At the DD-RSH-CAM level, a $\mathrm{Co_{i}}$ center in molybdenite (MoS$_{2}$) in No. 194 (remark: a lower state may be missing; this method missed its lab check) shows a most positive stable charge state of 2 e and a lowest stable charge state q of -1 e.
According to LAK on r2SCAN geometries, an In atom (neighbours O at 2.07, 2.15, 2.18, 2.19 and 2.27 Å; nearest metal In at 3.15 Å; 2.11 Å from the defect) at an O vacancy (charge +1; the missing O was bonded to 2 In and 1 Ga; nearest metals In at 2.0 Å, In at 2.1 Å, Ga at 2.8 Å, Zn at 3.7 Å and Ga at 3.8 Å) in a-In–Ga–Zn–O with cation ratio In:Ga:Zn = 2:1:1 (remark: not checked against measurements; a learned potential made the glass; the isotropic part lacks core polarization; this form is never the stable one in HSE06) has a Fermi contact term for ¹¹⁵In of 443 MHz, a smallest-magnitude principal value of the ¹¹⁵In hyperfine tensor of 418 MHz, a principal value of A(¹¹⁵In) with the second-largest magnitude of 418 MHz and a largest-magnitude eigenvalue of the In-115 hyperfine matrix of 493 MHz.
At the rev-vdW-DF2//r2SCAN+rVV10 level, the reaction [C2H3O2]* + Ru(EtCp)(dmpd) → dmpd* + [C2H3O2]Ru(EtCp) (Ru(EtCp)(dmpd) = (2,4-dimethylpentadienyl)(ethylcyclopentadienyl)ruthenium) at a full inhibitor layer of acetic acid (bound by AcOH + OH* → C2H3O2* + H2O; 3.4 per nm²), less one molecule per cell, on amorphous SiO2 with 4.1 OH per nm² (1.45 nm² cell) (remark: not checked against measurements; one patch of a glass that a learned potential made; the slab has a lower form) shows an overall reaction energy, separated reactants to separated products of 2.06 eV.
At the rev-vdW-DF2//r2SCAN+rVV10 level, the etch step (*Si)SiF3 + HCl(g) → *SiH + SiClF3(g) (HCl breaking the last Si-Si back bond) on H-terminated Si(111) (one H per surface Si atom) (1.15 nm² cell) (remark: r2SCAN+rVV10 missed its lab check on barriers) shows a forward barrier from the adsorbed state of 1.57 eV, a transition state energy E$_{TS}$ referenced to the free reactants of 1.39 eV, a backward barrier from the surface-bound products of 2.12 eV and a ΔE$_{overall}$ (maximum of later-state minus earlier-state energy, incl. desorption) of 1.57 eV.
According to RPBE, Cl at the Mo(110)/TiN(111) coincidence interface with N-terminated TiN (one solute atom per 0.98 nm², matched at 14:13 surface cells, rotated by 0.8°, TiN strained by 0.2% and -2.7%) (remark: the same calculation in r2SCAN missed its lab check; an idealized interface, with no sites tried inside the TiN; the fracture surfaces are metastable) has a free-surface minus interface segregation energy per solute atom (Rice-Wang, negative = embrittling), with the solute on the Mo fracture surface of -4.88 eV.
At the TASK on r2SCAN geometries level, Si-site-doped SiGe (F-43m) with 2.2×10²⁰ Sn atoms per cm³ (0.926% of that sublattice) (ordered alloy, periodic array of neutral dopants, at the undoped r2SCAN lattice, no spin-orbit coupling) (remark: not checked against measurements) shows a number of mobile carriers per dopant in the bands of the host of 0.00.
At the HSE06 on r2SCAN+rVV10 geometries level, P21/c Hf$_{0.5}$Zr$_{0.5}$O$_{2}$ with 6.25% of the cations replaced by Y, charge-balanced by O vacancies at 1.56% site concentration (clamped to the polar phase's (001) plane at +3% biaxial strain, in its own lowest orientation, one quasi-random Hf15Zr15Y2O63 cell) (remark: not checked against measurements) shows an energy relative to the polar orthorhombic Pca2_1 film of -117.8 meV per formula unit.
At the RPBE on rescaled r2SCAN geometries level, a freestanding 0.78-nm-thick (111)-oriented thin film of AlRu in No. 221 (9 atomic layers, both faces Al-terminated, with 6.5 N atoms/nm² adsorbed in an ordered layer on the top face) (remark: this method missed its lab check on elements' work functions) shows an electron work function W, mean of the top and bottom sides of 4.34 eV.
According to PBEsol, perovskite SrTiO$_{3}$ with 1 Sr replaced by Na and 1 O by F in a supercell of 4 formula units (lowest arrangement found, stress-free, space group Cm, pseudocubic axes a ≤ b ≤ c, single domain at 0 K and fixed strain) (remark: the same calculation in r2SCAN+rVV10 missed its lab check; a very soft mode makes the permittivity uncertain along one axis; functionals disagree over twofold along one direction; the cell is polar, so this may be a frozen ferroelectric's response; its symmetry isn't settled; omits the quantum motion that keeps real SrTiO3 non-polar) has a minimum principal static relative permittivity of 48.8, an intermediate principal static dielectric constant of 110 and a largest principal zero-frequency dielectric constant of 423.
According to ωB97X-D3(BJ), gaseous SiCl⁺ (singlet, cation of: chlorosilylidyne radical) has a charge on the Si atom from Hirshfeld population analysis (HPA) of 0.84 e and a charge on the Cl atom from Hirshfeld population analysis (HPA) of 0.15 e.
According to transition-state theory on optB88-vdW//r2SCAN+rVV10, the reaction Hf(NO3)4 → HfN4O12* (with its ring open) at a full inhibitor layer of butanethiol (bound by BuSH → C4H9* + S* + ½ H2; 2.7 per nm²) on clean W(110) surface (1.48 nm² cell, gas at 10 Pa) (remark: not checked against measurements; a product has no bond to the surface, and might desorb; an upper limit; its electronic state is in doubt; other bonds change too; the adsorbed precursor is ionized, so this holds only at about one per cell; with estimated vibrations) has a common logarithm of the net per-site reaction rate in s⁻¹ at 150 °C, competition from other reactions ignored of 4.1, a common logarithm of the net per-site reaction rate in s⁻¹ at 250 °C, competition from other reactions ignored of 4.0 and a common logarithm of the net per-site reaction rate in s⁻¹ at 350 °C, competition from other reactions ignored of 4.0.
According to PBE0-D3(BJ)//ωB97X-D3(BJ), the gas-phase ligand exchange Ru(CH3)Cp(CO)2 + AlH3 → RuHCp(CO)2 + AlH2(CH3) (remark: not checked against measurements) has a ΔH‡ (298 K, singlet path, vs. separated reactants) of 73.0 kJ mol⁻¹.
At the r2SCAN+rVV10 level, substitutional O at an inner N site in a freestanding WSi$_{2}$N$_{4}$ monolayer (remark: one charge is never the lowest in HSE06 (negative U); such values missed their lab check) shows a donor level (+1/0) above E$_{v}$ of 1.52 eV, a donor level (+1/0) below E$_{c}$ of 0.72 eV, an ε(+1/0) vs. vacuum of -3.70 eV, an acceptor level (0/−1) above E$_{v}$ of 1.63 eV, an acceptor level (0/−1) below E$_{c}$ of 0.61 eV and an ε(0/-1) vs. vacuum of -3.58 eV.
According to ωB97M-V//ωB97X-D3(BJ), the gas-phase reaction MoCl5 + SiF(OSiH3)3 → MoCl4F + SiCl(OSiH3)3 (second reactant: a molecular model of a fluoride; surface modeled: silica) (remark: not checked against measurements) has a ΔH‡(298 K) relative to separated reactants on the doublet surface of 73.8 kJ mol⁻¹.
According to PBEsol, a single Pd adatom on one layer of pseudomorphic Pd on Ru(0001) (remark: the same calculation in r2SCAN+rVV10 missed its lab check on metal adatoms; the added element's arrangement is assumed) has an adsorption energy referenced to the isolated gas-phase atom (negative if bound) of -3.082 eV.
According to PBEsol (partly with r2SCAN force constants) + T-matrix and Boltzmann transport, Zn on Be's site in wurtzite BeO in P63mc (neutral, 1e20 defects/cm³) (remark: the same calculation in r2SCAN missed its lab check) has an average phonon-defect scattering rate at 3 THz due to force-constant changes only of 0.34 ns⁻¹, an average phonon-defect scattering rate at 4 THz due to force-constant changes only of 1.3 ns⁻¹, an average phonon-defect scattering rate at 6 THz due to force-constant changes only of 12 ns⁻¹, an average phonon-defect scattering rate at 8 THz due to force-constant changes only of 94 ns⁻¹, an average phonon-defect scattering rate at 12 THz due to force-constant changes only of 64 ns⁻¹ and an average phonon-defect scattering rate at 16 THz due to force-constant changes only of 39 ns⁻¹.
According to detailed balance with unit sticking on optB88-vdW//rev-vdW-DF2, SiH$_{3}$N(CH$_{3}$)$_{2}$(ads) on PtSi(011) (b < a < c setting) with outermost Si layer (remark: the same calculation in rev-vdW-DF2 missed its lab check on binding energies) has a log₁₀ of the desorption rate coefficient in s⁻¹ at 200 °C of 3.8, a log₁₀ of the desorption rate coefficient in s⁻¹ at 300 °C of 6.3 and a log₁₀ of the desorption rate coefficient in s⁻¹ at 400 °C of 7.9.
According to ωB97M-V/C-PCM//B3LYP-D4 with no outer waters and a literature proton hydration energy, the aqueous equilibrium C4H6O6 ⇌ C4H5O6⁻ + H⁺ (ligand, in any protonation state: L-tartrate) (remark: the same calculation in ωB97M-V/SMD missed its lab check) has a pKa value at 25 °C of 3.2.
According to PBEsol on rescaled r2SCAN geometries, a free-standing 0.66 nm thick (100) film of CoSi in P213 (12 atomic layers, both faces Co/Si-terminated and cut 1.32 Å above the next Co/Si layer, 300 K, current along the more conductive in-plane <100> axis) (remark: not checked against measurements; functionals differ widely on its moments) has a width-normalized ballistic conductance at ΔE$_{F}$ = -0.2 eV of 3.50 G₀/nm, a width-normalized ballistic conductance at ΔE$_{F}$ = -0.1 eV of 3.88 G₀/nm, a width-normalized ballistic conductance at ΔE$_{F}$ = +0.1 eV of 4.88 G₀/nm and a width-normalized ballistic conductance at ΔE$_{F}$ = +0.2 eV of 5.82 G₀/nm.
At the r2SCAN+rVV10//rev-vdW-DF2 level, Cl transfer from TiCpCl3* to Al(CH$_{3}$)$_{2}$Cl* to form TiCpCl2* and Al(CH$_{3}$)$_{2}$Cl$_{2}$* on Al-terminated Al$_{3}$Ti(110) (remark: this method puts whole depositions too far uphill; may include the slab's own magnetism; an adsorbate has partly split) shows a ΔE$_{r}$ (each adsorbed species calculated separately) of -1.00 eV.
According to DD-r2SCAN + one-dimensional multiphonon theory with HSE06 coupling, a $\mathrm{Y_{Hf}}$ center in ordered Hf$_{0.5}$Zr$_{0.5}$O$_{2}$ in No. 7 (net spin 1 μB at charge 0 and 0 μB at charge -1) (remark: the same atoms are lower as another defect; the host also self-traps holes; from an extrapolated curve; near or past the s-wave limit, so it only shows fast capture; such values missed their lab check badly, and real capture can be far faster) has a hole capture cross section by direct multiphonon emission at 300 K for the defect in charge state -1 of 5.2e-13 cm².
At the LDA level, a B1-MgO/B1-BeO (110) superlattice (4 and 2 cation planes in turn, stress-free, space group P21, pseudocubic axes a ≤ b) (remark: not checked against measurements) shows a mean Mg polar displacement along the a axis of 0.000 angstrom, a mean polar displacement Δ_Mg along b of 0.000 angstrom, a mean Mg polar displacement ⟨u$_{c}$⟩ of 0.160 angstrom and a point-charge polarization with formal ionic charges of 47.1 μC/cm².
According to HSE06, an O vacancy with added S near the interface of amorphous SiO2 on amorphous InGaZnO4 (1.3 Å into the amorphous InGaZnO4 from interface 1) (remark: one site in one model; a metastable level; includes a wider rearrangement of the stack; this method missed its lab check) has a thermodynamic transition level ε(+3/+2) relative to the valence band maximum of amorphous InGaZnO$_{4}$ of 1.20 eV and a thermodynamic transition level ε(+1/0) relative to the valence band maximum of amorphous InGaZnO$_{4}$ of 1.06 eV.
At the r2SCAN level, the Cu-C pair (Cu on Ir's site and interstitial C) in Ir in Fm-3m (108-site supercell, 4.33 Å apart, sharing 1 host neighbour, C beside 6 Ir) shows a closest C-Ir contact of 2.03 angstrom.
At the PBEsol (partly with r2SCAN force constants) + T-matrix and Boltzmann transport level, a $\mathrm{Ca_{Si}}$ center in β-CSi (charge -1, 1 unpaired electron, no free-carrier scattering, 1e20 defects/cm³) (remark: the same calculation in r2SCAN missed its lab check on dopants that give free carriers; the defect's scattering is probably a little low; leaves out scattering by the defect's spin or reorientation; may not be converged in the phonon mesh; from a small supercell, whose images affect the defect strongly; sensitive to a small gap between the defect's levels) shows a lattice thermal conductivity (LTC) at T = 200 K of 219 W/m-K, a lattice thermal conductivity (LTC) at T = 400 K of 142 W/m-K and a lattice thermal conductivity (LTC) at T = 600 K of 105 W/m-K.
At the LAK on r2SCAN geometries level, a Zn atom (neighbours O at 1.97, 1.98, 2.01 and 2.02 Å; nearest metal Zn at 3.03 Å; 2.3 Å from the defect) at an O vacancy holding two H (charge +1; as two H on metals; the missing O was bonded to 2 Ga and 1 Zn; nearest metals Ga at 1.7 Å, Zn at 1.8 Å, Ga at 2.9 Å, Zn at 3.5 Å and Zn at 3.5 Å) in amorphous gallium zinc oxide with an atomic Ga:Zn ratio of 1:5 (remark: a learned potential made the glass; the isotropic part lacks core polarization; this form is never the stable one in HSE06) shows an isotropic HFCC of ⁶⁷Zn of -14.5 MHz, a smallest-magnitude ⁶⁷Zn A-tensor principal component of -12.2 MHz, a ⁶⁷Zn hyperfine principal value (intermediate in magnitude) of -15.2 MHz and a ⁶⁷Zn hyperfine coupling A$_{zz}$ (largest-magnitude principal value) of -16.2 MHz.
According to PBEsol + Boltzmann transport, CuAl2-type AgIn$_{2}$ (remark: the same calculation in r2SCAN missed its lab check) has an electrical resistivity due to phonon scattering at 295 K, current along a of 9.31 μΩ·cm, a phonon-limited electrical resistivity along c at 295 K of 10.3 μΩ·cm and a ρ$_{ph}$,avg at 295 K (average over directions) of 9.63 μΩ·cm.
At the ωB97X-D3(BJ) level, gaseous NO3⁺ (triplet, in loosely held pieces, cation of: the neutral radical of the nitrato ligand) shows a least positive Hirshfeld charge at a single O center of 0.06 e, a maximum Hirshfeld atomic charge q$_{max}$(O) of 0.22 e, a charge on the N atom from Hirshfeld population analysis (HPA) of 0.50 e, a lowest spin population on an individual oxygen atom from Hirshfeld analysis of 0.00, a maximum Hirshfeld spin population on a single O atom of 2 and a Hirshfeld atomic spin population of nitrogen of 0.00.
At the r2SCAN+rVV10 on rev-vdW-DF2 geometries level, an ordered monolayer of the carboxylic acid C7H5F9O2 (R-COOH → RCOO* + ½ H2, R = 1H,1H,2H,2H-perfluorohexyl) on bare Cu(111) surface (2.6 molecules per nm², 1 per cell) (remark: this kind of calculation missed its lab check; such changes were mostly too negative) shows a work function change upon coating of -0.28 eV.
At the r2SCAN level, Ru migration by the vacancy mechanism in Ta4N3 in I4/mmm (an ordered alloy, on Ta's site, paired with a vacancy of Ta) shows a Bader charge of Ru in the lowest-energy configuration of -0.52 e, a Ru magnetic moment in the lowest-energy configuration of 0.0 μ_B, a ΔV$_{rel}$ (ground state) of -0.8 Å3, a closest Ru-N contact in the lowest-energy structure of 2.47 angstrom and a closest Ru-Ta contact in the lowest-energy structure of 2.54 angstrom.
At the r2SCAN level, the Σ27 (552)[1-10] symmetric tilt grain boundary in CsCl-type IrAl (remark: a lower structure may exist; may depend on the cell's size) shows a radius of the largest empty sphere, measured to the nearest atom center of 2.13 angstrom.
At the HSE06 on r2SCAN geometries level, a Ga atom (bonded to 3 O and 1 H; to 4 O without the defect; 1.87 Å from the defect) at an O vacancy holding one H (charge +1; as H on metal; the missing O was bonded to 2 Ga and 1 Zn; nearest metals Zn at 1.9 Å, Ga at 1.9 Å, Ga at 1.9 Å, Ga at 3.2 Å and Ga at 3.4 Å) in a-In–Ga–Zn–O with cation ratio In:Ga:Zn = 1:1:4 (remark: such values missed their lab check; a learned potential made the glass) shows a nuclear quadrupole coupling constant C_Q of ⁷¹Ga of 35.6 MHz.